DFT results

When Mn5Li7O12 [No. 10] is calculated with DFT-PBEsol, the density of states within about 0.4 eV of the Fermi level is 0.279 states/eV per atom, the spin polarisation near the Fermi level is -95.69 % and the largest spin moment on one atom is 2.177 μB.

When V3Ti [No. 225] is calculated with hybrid DFT (HSE06), the density of states within about 0.4 eV of the Fermi level is 1.310 states/eV per atom.

When Zr replacing Sc (Zr_Sc) in NbSc2Si2 [No. 127] (substituted fraction x = 1/12) is calculated with TM, the density of states within about 0.4 eV of the Fermi level is 0.787 states/eV per atom.

We ran HISS on CuHf5Sb3 [No. 193] and found that its density of states within about 0.4 eV of the Fermi level is 0.407 states/eV per atom.